Computed values

Crystal, Symmetry, System, Functional, Computed minimum direct energy gap [eV]
YAsO3, "R3m, rhombohedral", -, r2SCAN+D3(BJ)-ATM, 4.846
CsInS2, "R-3m, rhombohedral", with the lattice vectors of TlInS2, HSE06, 3.541
delafossite silver aluminum oxide, "R-3m, rhombohedral", under 3 GPa pressure, PBEsol, 2.800
In6GaAlAs8, "R3m, rhombohedral", with the lattice vectors of In6GaAlP8, PBEsol, 0.163